Within PET-OMAD-S+D3(BJ) (machine-learned potential), GaIn3Se3S [P3m1, No. 156] (ε_biax = +1.6% in the (0001) plane, all other strains zero) is found to have an energy relative to the unstrained structure of 3.961 meV/atom and an avg. in-plane stress (+ = tension) of 1.524 GPa.
Ge2PbC3 [P3m1] (-0.75% uniaxial strain along [0001]) was studied in GGA-PBEsol, where its average volume per atom equals 14.2 Å³/atom.
Within HSE06@PBE, aluminum tantalate (AlTaO4) [Pbcn, No. 60] (uniaxially strained by +1% along [010]) is found to have a calculated lowest direct band-gap energy E_dir of 5.265 eV.
Ru3O4 [Fd-3m] (on the lattice of Fe3O4) was studied in LDA+U, where its magnetic moment per atom equals 0.08 μ_B/atom.
Within DFT-LDA, Sc3TiN4 [Pm-3m] (remark: doubtful) is found to have a density of states within about 0.2 eV of the Fermi energy of 0.160 states/eV per atom.
Within PET-OMat-S+D3(BJ) (machine-learned potential), SnBi2Sb2Te7 [P-3m1] is found to have a lowest zone-center optical phonon frequency (negative if imaginary) of 18.43 cm-1.
Cu4Co4YLaAs4 [Pm, No. 6] was studied in GGA-PBEsol, where its density of states within about 0.4 eV of the Fermi energy equals 0.803 states/eV per atom, its spin polarisation near the Fermi level equals -16.98 % and its largest local magnetic moment (spin contribution) equals 0.786 μ_B.
NaAs [P4/mmm, No. 123] was studied in SCAN, where its E_f equals -0.34 eV per atom. When NaAs (P212121) is measured, the formation enthalpy is -96.2 kJ/mol (single crystal, 298.15 K).
NbTaP2 [Pmm2, No. 25] was studied in GGA-PBEsol, where its E_f equals -1.05 eV per atom.
BaSrZr2O6 [P4/mmm] was studied in GGA-PBEsol, where its electron effective mass m* equals 0.49 mₑ.
Within GW (G0W0@PBE), CaTiO3 [Pm-3m] (on the lattice of PbTiO3) is found to have a calculated lowest direct band-gap energy E_dir of 3.673 eV. As measured, unstrained CaTiO3 (orthorhombic perovskite, Pnma) has a smallest direct gap of 3.5 eV (Gamma-Gamma, approximate).
Within DFT-LDA, SiO2 [Fddd] is found to have a calculated band-gap energy of 7.09 eV. Experiment gives SiO2 (amorphous, fused silica) a band gap of 9.0 eV (298 K).
PdTiS4 [P2/m, No. 10] was studied in rVV10, where its Voigt–Reuss–Hill shear modulus equals 21.98 GPa, its VRH-averaged elastic modulus E equals 56.38 GPa and its Hill-averaged Poisson ratio equals 0.283.
lithium hexafluorophosphate (LiPF6) [R-3, No. 148] (under biaxial strain of +3% in the (0001) plane) was studied in HSE06@PBE, where its calculated band-gap energy equals 9.92 eV.
Within DFT-LDA, Ge2SiN4 [P2_1/m, No. 11] (under biaxial strain of +1.6% in the (001) plane) (remark: doubtful) is found to have an energy relative to the unstrained structure of 6.959 meV/atom.
GeHgTe2 [R-3m, No. 166] was studied in PET-MAD-S 1.6 (machine-learned potential), where its E_f equals -0.04 eV per atom.